{"formula": "wurtzite-phase Al₀.₆₇Sc₀.₃₃N (0001) layer between two grounded Ti-terminated TiN (111) contacts", "case": "8 cation planes thick, ordered alloy with zigzag chains of the rarer cation, rock-salt TiN strained to fit the film, abrupt single-domain model, with 2/3 N added for each outermost cation at its top interface, at the top electrode", "xc": "TASK on r²SCAN+rVV10 geometries", "remark": "the same calculation in r2SCAN+rVV10 missed its lab check; the electrode is strained by up to 5.6%; an electrode reconstructed; includes any change in the interface's bonding", "Φn(P away from electrode) − Φn(P toward electrode) [eV]": 0.10}
{"formula": "metal-ferroelectric-metal stack of (001)-oriented P4mm PbTiO₃ and Ir(001) electrodes at zero bias", "case": "17 cation planes thick, ending in PbO, fcc Ir strained to fit the film, abrupt single-domain model", "xc": "r²SCAN+rVV10", "remark": "this method missed its lab check; includes any change in the interface's bonding", "Φn(P away from electrode) − Φn(P toward electrode) [eV]": -0.21, "thick-film-scaled change in the interfacial barrier EC − EF on ferroelectric switching (P away from minus toward the electrode) [eV]": -0.20, "effective screening length [Å]": -0.010}
{"formula": "P4mm BaTiO₃(001) ferroelectric capacitor with SrO-terminated SrRuO₃(001) top and bottom electrodes in short circuit", "case": "ferroelectric thickness 17 cation layers, TiO₂ terminal planes, -3% strain along both in-plane axes, cubic perovskite SrRuO₃ contacts strained to match the film, ideally abrupt interfaces, one domain", "xc": "PBEsol on r²SCAN+rVV10 geometries", "remark": "the same calculation in r2SCAN+rVV10 missed its lab check; sensitive to spin; carriers spilled into the film in r2SCAN+rVV10, so barriers and fields reflect a pinned band edge, not the interface; includes any change in the interface's bonding", "Φn(P away from electrode) − Φn(P toward electrode) [eV]": 1.30}
{"formula": "metal-ferroelectric-metal stack of (001)-oriented P4mm PbZr₀.₅Ti₀.₅O₃ and Al(001) electrodes at zero bias", "case": "17 cation planes thick, ending in PbO, ordered alloy, fcc Al strained to fit the film, abrupt single-domain model", "xc": "RPBE on r²SCAN+rVV10 geometries", "remark": "the same calculation in r2SCAN+rVV10 missed its lab check; an electrode reconstructed; includes any change in the interface's bonding", "Φn(P away from electrode) − Φn(P toward electrode) [eV]": 0.71}
{"formula": "wurtzite Al₀.₆₇Sc₀.₃₃N(0001) thin-film capacitor with its top and bottom Pt(111) electrodes shorted together", "case": "thickness 10 cation planes, cation-ordered alloy (zigzag chains of the less abundant cation), fcc-Pt strained in plane to the ferroelectric, atomically sharp interfaces, monodomain", "xc": "TASK on r²SCAN+rVV10 geometries", "remark": "the same calculation in r2SCAN+rVV10 missed its lab check; includes any change in the interface's bonding", "Φn(P away from electrode) − Φn(P toward electrode) [eV]": -0.34}
{"formula": "wurtzite-phase Al₀.₆₇Sc₀.₃₃N (0001) layer between two grounded Ta-terminated TaC (111) contacts", "case": "single-domain film of 8 cation layers, zigzag-chain ordering of the minority cation, abrupt interfaces, rocksalt TaC coherently strained to the film", "xc": "TASK on r²SCAN+rVV10 geometries", "remark": "the same calculation in r2SCAN+rVV10 missed its lab check; carriers spilled into the film in r2SCAN+rVV10, so barriers and fields reflect a pinned band edge, not the interface; includes any change in the interface's bonding", "Φn(P away from electrode) − Φn(P toward electrode) [eV]": 1.33}
{"formula": "wurtzite AlN(0001) thin-film capacitor with its top and bottom Ni(110) electrodes shorted together", "case": "ferroelectric: 8 cation layers, single domain, electrodes: FCC Ni strained to the ferroelectric, interfaces: abrupt", "xc": "RPBE on r²SCAN+rVV10 geometries", "remark": "the same calculation in r2SCAN+rVV10 missed its lab check; includes any change in the interface's bonding", "Φn(P away from electrode) − Φn(P toward electrode) [eV]": 0.55}
{"formula": "shorted MIM structure with nickel-terminated NiAl(001) plates and a (001)-oriented P4mm PbTiO₃ insulator", "case": "thickness 17 cation planes, terminated by PbO, NiAl in the CsCl structure strained to match the ferroelectric, abrupt junctions, single-domain state", "xc": "PBEsol on r²SCAN+rVV10 geometries", "remark": "the same calculation in r2SCAN+rVV10 missed its lab check; a band edge may be pinned at the Fermi level; includes any change in the interface's bonding", "Φn(P away from electrode) − Φn(P toward electrode) [eV]": 0.63}